compound, symmetry, case, functional, remark, result
Ag2O, No. 134, "O(i)⁰ defect, +1.5% biaxial (001) strain, 24-atom supercell, Ag-rich conditions", GGA-PBEsol, -, defect formation energy 0.9 eV
NaLiSrGeS4, No. 82, -, GGA-PBEsol, -, mean electron mass 0.52 electron masses
rock-salt ZrN(001) slab, -, thickness t = 20.4 Å, GGA-PBEsol, -, mean distance to the nearest neighbour 2.240 Å; distance between the film's outermost nuclei 18.29 Å; shortest distance between two atoms 2.136 Å
Ge4NF4Cl, No. 8, "freestanding sheet, 1-layer-thick film", HSE06@PBE, doubtful, electron affinity 1.9 eV
GaAlAs2, No. 21, "Cu(i)⁰ defect, 24-site supercell, all Δμ = 0 relative to the elemental phases", PET-MAD-S 1.6 (machine-learned potential), -, defect formation energy 1.4 eV
epsilon-Fe2N-type W2C, -, "B(C) defect (site 1 of 2), 1 in every 9 substituted", GGA-PBE, -, lattice constant a 5.258 Å; lattice constant c 4.768 Å; mean distance from the doped site to its 6 nearest neighbours 2.137 Å; change in volume per atom 0.520 %
Ni2ZnGa(110) slab, No. 123, thickness t = 4.0 Å, GGA-PBEsol, -, density of states within about 0.2 eV of the Fermi level 0.685 states/eV per atom
LaCu2In, -, "(110) slab, thickness ~7 Å, Sc replacing the outermost In atoms", revPBE, -, work function 2.4 eV